Cr3Mo on top of HfO2 by DFT (r2SCAN) (remark: a learned potential made the glass; this method failed a lab check: effective work function on HfO₂) -> EWF 3.912 eV
largely disordered PbTa on amorphous ZrO2 with 4.5 O/nm² between them by DFT (r2SCAN) (remark: a learned potential made the glass; this method failed its lab check) -> EWF 3.986 eV
crystalline Zr3WC4 on amorphous Al2O3 with 7 O/nm² between them by DFT (r2SCAN) (remark: a learned potential made the glass; this method failed its lab check) -> EWF 4.321 eV
largely disordered Pb on top of ZrO2, with 7 O/nm² at the interface by DFT (r2SCAN) (remark: a learned potential made the glass; this method failed its lab check) -> EWF 4.730 eV
MoNi on amorphous SiO2 by DFT (r2SCAN) (remark: a learned potential made the glass) -> EWF 4.230 eV, Φ_m of the separated electrode 4.375 eV, work per unit area to separate the interface without relaxation 1.048 J m-2
crystalline W on amorphous HfO2 by DFT (r2SCAN) (remark: a learned potential made the glass; this method failed its lab check) -> EWF 3.946 eV
crystalline Hf3AlC4 on top of Al2O3, with 7 O/nm² at the interface by DFT (r2SCAN) (remark: a learned potential made the glass; this method failed its lab check) -> EWF 3.968 eV
largely disordered Zn on amorphous HfSiO4 with 7 O/nm² between them by DFT (r2SCAN) (remark: a learned potential made the glass; this method failed its lab check) -> EWF 4.658 eV